DFT results

Calculations on the (101) face of ZnIn2 [I4/mcm] (10.5 Å film) with DFT-PBE yield a workfunction of 3.93 eV. With optB88-vdW, we obtain for the (100) face of AgIn [C2/m] (7.2 Å film) (remark: doubtful: the k-mesh, or the interpolation on it, may be too coarse) a workfunction of 4.38 eV. With DFT (LDA), we obtain for a (110)-oriented slab of V (about 11 Å thick, with W for the outermost V) a workfunction of 5.29 eV. With DFT-PBE, we obtain for the (100) face of PdPtSn8 [C222] (6.4 Å film) a workfunction of 3.97 eV.